Simulation summary

BaAl2S2Se2 (space group Cccm, #66), P dopant on a S site, 1/8 substitution by hybrid DFT (HSE06) → lattice constant a 6.106 Å, lattice constant b 11.37 Å, lattice constant c 11.20 Å, mean distance from the doped site to its 2 nearest neighbours 2.356 Å, change in volume per atom 0.403 %
TiNi5 (space group Cmmm, #65), (010)-oriented surface, film thickness 10.5 Å by DFT (PBEsol) → work function 4.7 eV
Pt3Ni (space group R-3m, #166), (11-20)-oriented surface, film thickness 6.8 Å by hybrid DFT (HSE06) (remark: doubtful: it includes the strain energy of another functional's geometry) → surface energy 2.1 J/m2
Ca2N (space group R-3m, #166), O dopant on a N site, 1/16 substitution by hybrid DFT (HSE06) → density of states within about 0.4 eV of the Fermi level 0.231 states/eV per atom
VWGe4 (space group P4/mmm, #123), (110)-oriented surface, film thickness 6.9 Å by DFT (PBEsol) → calculated band gap 0.0 eV
MgSc3In (space group Cmcm, #63) by PET-OMat-S (machine-learned potential) → energy of formation -0.2 eV/atom
Ba2Au (space group I4/mmm), neutral Ba interstitial, 27-atom cell by DFT (r2SCAN) → density of states within about 0.4 eV of the Fermi level 0.896 states/eV per atom
HfSSe, neutral Se-on-Hf antisite (next to 2 S and 4 Se) in a sheet, 36-atom cell by EV93 → ionization energy 5.8 eV
Sr4MgZn3 (space group Pmm2, #25) by BEEF-vdW → density of states within about 0.4 eV of the Fermi level 0.920 states/eV per atom
In5P3Sb2 (space group C2, #5), (100)-oriented surface, film thickness 9.7 Å by r2SCAN+D3(BJ) → calculated smallest direct gap 1.308 eV
BaMgPb (space group P4/nmm) by DFT (LDA) → density of states within about 0.4 eV of the Fermi level 0.302 states/eV per atom
BaPt2P2 (space group I4/mmm, #139), neutral antisite P on the Pt sublattice, cell size N_atoms = 25 by r2SCAN+SOC → density of states within about 0.4 eV of the Fermi level 0.323 states/eV per atom